Calculated properties

amorphous InGaZnO4, O atom (bonded to 1 In, 1 Ga and 1 Zn; 3.63 Å from the defect) at interstitial H (charge -1; as a hydroxyl; nearest metals Zn at 2.4 Å, Zn at 2.4 Å, Zn at 2.4 Å, Zn at 2.9 Å and Zn at 3.0 Å) / LAK on r2SCAN geometries (remark: such values missed their lab check; a learned potential made the glass; metals trap two of the electrons, and in HSE06 such forms are almost never as stable as charge +1; includes a lasting rearrangement of the glass) / ¹⁷O C_Q: -3.98 MHz